DFT results

## InGaZnO4 (amorphous, quench rate = 3 K/ps), Zn atom (with a share of the trapped electrons; neighbours O at 1.96, 2.07 and 2.16 Å; nearest metal Ga at 2.42 Å; 1.78 Å from the defect) at an O vacancy with one H 2.2 Å away (charge -1; as H on metal; the missing O was bonded to 1 In, 1 Ga and 2 Zn; the metals nearest to the vacant site are Ga at 1.7 Å, Zn at 1.8 Å, Zn at 2.3 Å, In at 2.4 Å and Zn at 2.9 Å)
LAK ΔSCF on r2SCAN geometries results
remark: not checked against measurements; a learned potential made the glass; metals trap two of the electrons, and in HSE06 such forms are almost never as stable as charge +1; without the cell's charged background, about 0.2 eV higher per unit of positive charge
ΔEB(Zn 2p) with respect to the pristine-film Zn average: -0.04 eV

## amorphous ternary oxide containing indium and zinc in a mole ratio of 5 to 1, metal atom (of those within 4 Å) whose 1s level changes most at an O vacancy (charge +2)
LAK ΔSCF on r2SCAN geometries results
remark: not checked against measurements; a learned potential made the glass; without the cell's charged background, about 0.2 eV higher per unit of positive charge; some sites include a lasting rearrangement of the glass
mean Zn 2p core-level binding-energy shift over 6 Zn sites (relative to the Zn mean in the defect-free film): 0.68 eV
Zn 2p CLS (min. of 6 Zn sites, site BE minus average Zn BE in the defect-free film): 0.42 eV
XPS binding-energy shift of Zn 2p from the zinc average in the defect-free film (highest value among 6 sites where the probed atom is Zn): 0.97 eV